compound; space group; case; method; calculated band gap [eV]; observed
germanium ditelluride; Fdd2; under biaxial strain of -3% in the (001) plane; TASK; 1.2; GeTe2 (phase not stated): optical gap 0.82 eV (film, annealed at 100 °C, partly crystallised, Tauc plot)
Rh2Ir2RuCuW2; C222; -; HSE06; 0.0; -
Ag2SrSe2; P-3m1; -; B3LYP; 1.8; -
Sn4SSeTe2; Pm; on the lattice of Ge4SSeTe2; HSE06; 0.0; -
SnPtLi2; F-43m; -; r²SCAN; 0.0; -
copper gallium oxide; I-42d; -; PBEsol; 0.0; CuGaO2 (phase not stated): optical gap 3.6 eV (direct absorption edge, at F and L points)
potassium oxide; P42/mnm; -; ωB97X; 6.2; -
Pb4STe3; C2/m; uniaxial strain ε = +0.75% along [010]; HSE06; 1.1; -